First-principles data

compound & space group & case & theory & remark & work function [eV] \\
\hline
delafossite AgInO2 & R-3m & (10-10) surface, 4.8 Å film & GGA-PBE & - & 5.53 \\
rhombohedral Nb$_{4}$C$_{3}$(11-20) surface & R-3m, rhombohedral & 7.8 Å thin film & GGA-PBEsol & - & 3.69 \\
orthorhombic BiSn(001) surface & Cmce, orthorhombic & 9.7 Å thin film & GGA-PBEsol & - & 4.07 \\
monoclinic Rh$_{3}$Te$_{4}$(001) surface & C2/m, monoclinic & 17.8 Å thin film & PW91 & - & 4.75 \\
orthorhombic NiFeF$_{4}$(010) surface & Cmmm, orthorhombic & 10.1 Å thin film & GGA-PBEsol & - & 5.33 \\
orthorhombic Al$_{2}$PtCo(010) surface & Pmc2$_{1}$, orthorhombic & 10.3 Å thin film & LDA & - & 5.11 \\
monoclinic VKSe$_{2}$(001) surface & C2/c, monoclinic & 10.4 Å thin film & optB88-vdW & - & 4.15 \\
monoclinic In$_{2}$Ni$_{3}$Sb$_{2}$(010) surface & Cm, monoclinic & 4.1 Å thin film & LDA & - & 4.49 \\
tetragonal Mo$_{4}$W(110) surface & I4/m, tetragonal & 4.9 Å thin film & RPBE & - & 3.27 \\
trigonal Mo$_{2}$Nb(10-10) surface & P-3m1, trigonal & 15.5 Å thin film & GGA-PBEsol & - & 4.07 \\
rhombohedral MoLiC$_{2}$(11-20) surface & R-3m, rhombohedral & 9.2 Å thin film & LDA & - & 4.88 \\
orthorhombic NiFeB$_{2}$(010) surface & Amm2, orthorhombic & 8.7 Å thin film & GGA-PBE & - & 4.63 \\
monoclinic TiGeSi(001) surface & C2/c, monoclinic & 4.3 Å thin film & r²SCAN+rVV10 & - & 3.93 \\
rhombohedral AlAg(11-20) surface & R-3m, rhombohedral & 5.8 Å thin film & GGA-PBEsol & - & 4.01 \\
NbW2 & Fmmm & (100) surface, 8.0 Å film & r²SCAN & - & 4.10 \\
tetragonal Ga$_{3}$Zr(100) surface & I4/mmm, tetragonal & 9.7 Å thin film & GGA-PBEsol & - & 4.26 \\
Cu2Sb-type MnAlGe & P4/nmm & (100) surface, 7.7 Å film & GGA-PBEsol & - & 4.66 \\
hexagonal AuLuGe(11-20) surface & P6$_{3}$mc, hexagonal & 6.7 Å thin film & GGA-PBE & - & 4.32 \\
monoclinic MoWGe$_{2}$Si$_{2}$(010) surface & Cm, monoclinic & 8.2 Å thin film & GGA-PBE & - & 4.77 \\
MoP2 & Cmc21 & (010) surface, 11.1 Å film & GGA-PBEsol & - & 4.84 \\
SnNiCuAg & - & film with its surfaces parallel to the (110) planes, approx. thickness 9 Å, Sb instead of the outermost Sn & GGA-PBE & - & 4.29 \\
rhombohedral InScN$_{2}$(10-10) surface & R-3m, rhombohedral & 5.6 Å thin film & GGA-PBEsol & - & 4.64 \\
MnCoPtNi & - & (110) film, about 8 Å thick (on the ordered crystal's own axes), with Cu for the outermost Mn & r²SCAN & - & 4.92 \\
trigonal CrNbHfN$_{3}$(11-20) surface & P3m1, trigonal & 9.5 Å thin film & GGA-PBE & doubtful & 3.52 \\